Task: estimate the DFT (LDA) result for the (11-20) surface of ordered GaP0.5As0.5 (P3m1) (7.8 Å film).
Answer: surface energy 0.8 J m⁻²

Task: estimate the rigid-ion Morse (force field) result for the (010) surface of ordered Ge0.5Si0.5O2 (P21/c) (6.6 Å film).
Answer: surface energy 1.9 J m⁻²